First-principles data

isolated W adatom on single-layer MoS2
functional: r²SCAN+rVV10
remark: this method missed its lab check on barriers; the adatom is metastable, as it's lower once it enters or rearranges the surface; it may sink or react before it hops; assumes that the spin changes freely along the path
lowest-barrier direction's hop activation energy: 0.490 eV

La-doped wurtzite Al0.67Sc0.33N with La on 12.5% of cation sites, fully relaxed, single Al26Sc16La6N48 SQS
functional: r²SCAN
longitudinal acoustic velocity along c (open circuit): 7.75 km/s

LiPdIn2 (Fm-3m)
functional: r²SCAN with spin–orbit coupling
remark: not checked against measurements
ρ₀ × λ, isotropic constant electron mean free path: 12.3 ×10⁻¹⁶ Ω m²

Gd-doped wurtzite GaN with Gd on 8.33% of cation sites, no applied stress, one SQS realization with cell contents Ga44Gd4N48, uniformly poled (one domain)
functional: r²SCAN
remark: the same calculation in r2SCAN+rVV10 missed its lab check
piezoelectric strain coefficient d33: 4.2 pm/V
piezoelectric strain coefficient d31: -2.0 pm/V
piezoelectric strain coefficient d15: -3.4 pm/V
effective piezoelectric coefficient d33,f of a clamped film along c: 2.94 pm/V

non-defect O atom near the interface of a-InGaZnO4 with an a-Al2O3 overlayer, 3.1 Å into the amorphous Al2O3 from interface 2, total charge +1, reaction: O-H → H on another O, sought towards the channel's middle
functional: HISS
remark: one path at one site in one model; may include a change elsewhere in the stack; the products have a lower arrangement; not checked against measurements
reverse barrier: 0.39 eV
energy change of the reaction (products minus reactants): -0.19 eV

Si4O5N2-covered Si(001), Si dangling bond (backed by two N and one O) with added F (charge 0; 2.4 Å into the amorphous Si4O5N2 from the interface; nearest its centre are F at 0.8 Å, Si at 0.8 Å and O at 1.9 Å) in a stack
functional: PBEsol on HSE06 geometries
remark: atoms' shifts narrowly missed their lab check; one small model of the interface
initial-state contribution to the defect-induced O 1s binding-energy shift of an atom 3.1 Å from the defect's center: -0.03 eV
initial-state contribution to the defect-induced Si 2p binding-energy shift of an atom 3.2 Å from the defect's center: -0.04 eV
defect-induced O 1s core-level binding energy shift (initial-state approximation, single atom at 3.3 Å from the defect centre, lower-valued of 2 groups there): -0.15 eV
defect-induced chemical shift of the oxygen 1s binding energy (initial state, one atom, higher-valued of 2 environments at 3.3 Å from the defect centre): -0.03 eV
change in Si 2p binding energy on introducing the defect (initial-state model, 2-atom average for the lower-valued of 2 kinds of site 3.5 Å from the defect centre): 0.05 eV
defect-induced chemical shift of the silicon 2p binding energy (initial state, one atom, higher-valued of 2 environments at 3.5 Å from the defect centre): 0.08 eV

bare Ru(0001), ordered monolayer of the carboxylic acid C12H24O2 (R-COOH → RCOO* + ½ H2, R = undecyl), 4.54 molecules per nm², 2 per cell
functional: r²SCAN+rVV10 on rev-vdW-DF2 geometries
remark: not checked against measurements
energy change per molecule on reaction of the gas with the uncoated surface (negative if energy is released): -2.46 eV
work function of the bare surface: 5.16 eV

reaction CHCHCHCHC* → CHCHCHC* + CH* on Ru/Si-terminated CsCl-type RuSi(110)
functional: RPBE//rev-vdW-DF2
remark: the surface itself rearranges
ETS − EIS, with the adsorbed reactant as initial state: 1.35 eV

diamond cubic Si (Fd-3m), Ta on Si's site, charge +1, Ta relaxed off the site, no free-carrier scattering
functional: HSE06 (partly with r²SCAN force constants) + T-matrix and Boltzmann transport
remark: the same calculation in r2SCAN missed its lab check on dopants that give free carriers; rough, as it's largely extrapolated to long waves; from a small supercell, whose images affect the defect strongly
lattice thermal conductivity κL (300 K, 1e21 defects/cm³): 14.4 W m⁻¹ K⁻¹

Cl⁻ formation from gaseous SiHCl2Br by electron-induced ion-pair dissociation, leaving SiHClBr⁺
functional: ωB97M-V//ωB97X-D3(BJ)
remark: not checked against measurements
thermochemical onset at 0 K: 8.76 eV

amorphous In-Ga-Zn oxide (In:Ga:Zn = 1:4:1), Ga atom (bonded to 5 O; 3.49 Å from the defect) at an O vacancy holding one H (charge -1; as H on metal; the missing O was bonded to 1 In and 2 Ga; nearest metals Ga at 1.4 Å, In at 1.9 Å, Ga at 2.1 Å, In at 3.4 Å and Ga at 3.5 Å)
functional: r²SCAN
remark: such values missed their lab check; a learned potential made the glass; metals trap two of the electrons, and in HSE06 such forms are almost never as stable as charge +1
C_Q(⁷¹Ga): 10.8 MHz
electric field gradient asymmetry parameter: 0.78

am-SiO2 with a surface OH concentration of 4.1 per nm², C atom (in C11H24N3Zr; bonded to 3 H and N; C-N 1.44 Å; one of 2 alike) of reacted ZrCp(NMe2)3 (turned into C11H24N3Zr (with H from the slab, on O)), adsorption density 0.69 nm⁻²
functional: r²SCAN ΔSCF on r²SCAN+rVV10 geometries
remark: its lab check passed, but had no case like this; one small patch, and a learned potential made the glass; the surface is metastable, as it has a lower form; other products may be lower
binding energy Eb of the carbon 1s level with respect to the vacuum level of the surface without adsorbates (calibrated to one measured line): 290.40 eV

amorphous In-Zn-O with In:Zn = 1:2, Zn atom (bonded to 4 O; 3.91 Å from the defect) at interstitial H (charge -1; as a hydroxyl; nearest metals Zn at 2.3 Å, Zn at 2.4 Å, Zn at 2.5 Å, In at 2.8 Å and Zn at 3.0 Å)
functional: LAK on r²SCAN geometries
remark: such values missed their lab check; a learned potential made the glass; metals trap two of the electrons, and in HSE06 such forms are almost never as stable as charge +1
⁶⁷Zn quadrupole coupling constant (C_Q): 23.6 MHz

Si-doped InP (F-43m, 7.3×10²⁰ cm⁻³, 3.7% of In sites substituted), periodic neutral dopants, pristine r2SCAN+rVV10 cell
functional: r²SCAN
remark: not checked against measurements; rough, as the carriers share unlike valleys
average relative lattice constant change expected on relaxing the supercell: -0.220 %
linear lattice dilation per unit dopant density: -3.03 Å^3
calculated ΔEg from dopant-induced strain only: 0.039 eV

GaF3(01-12) with one added GaF3 unit, added Ga atom (originally bonded to 6 F) carrying 1 Cl (the surface has 1 F fewer), A = 2.01 nm² per surface cell
functional: r²SCAN+rVV10
Ga Bader charge: 2.03 e
outward displacement Δz of the gallium atom: 0.09 Å
smallest bond length linking the gallium atom to the surface: 1.92 Å
number of bonds anchoring the gallium atom to the surface that remain: 4

zincblende Ge0.5Si0.5, chromium atom occupying a germanium lattice site (CrGe), ordered host lattice, charge-neutral defect with 2 unpaired electron spins, N_defect = 1 x 10^20 cm^-3
functional: PBEsol (partly with r²SCAN force constants) + T-matrix and Boltzmann transport
remark: the same calculation in r2SCAN missed its lab check; leaves out scattering by the defect's spin or reorientation; from a small supercell, whose images affect the defect strongly; the real, disordered material conducts heat much less well
phonon thermal conductivity at 300 K with the defect's mass mismatch but unchanged force constants: 98.5 W m⁻¹ K⁻¹
phonon thermal conductivity at 300 K with defect-induced force-constant changes but no mass difference: 47.3 W m⁻¹ K⁻¹